| crystal | space group | system | theory | net magnetization [μB/atom] |
|---|---|---|---|---|
| Al3CoIr2 | C2/m, #12 | +2.4% [010] uniaxial strain | DFT (PBE) | 0.04 |